Hf5 Si3 (P6$_{3}$/mcm), substitutional antimony impurity at the hafnium site (15-fold site), site fraction 1/20
functional: r2SCAN+SOC
N(E) within ~0.4 eV of E$_{F}$: 0.536 states/eV per atom

Cu1 Mo1 Zr2, slab cut parallel to the (110) plane, t ≈ 7 Å, outermost Cu atoms replaced with Zn
functional: r2SCAN meta-GGA
calculated energy band gap: 0.00 eV

In2Al2PSb3 (Pm), neutral Sb vacancy (site 1 of 3), 32-atom cell, from the pure elements
functional: HSE06 hybrid DFT
remark: doubtful: it includes the strain energy of another functional's geometry
formation energy E$_{f}$: 1.69 eV

B5 Ga1 P6 (P3m1), substitutional oxygen impurity at the phosphorus site (site 2 of 6), doped with 16.7% oxygen
functional: N12
N(E) within ~0.4 eV of E$_{F}$: 0.132 states/eV per atom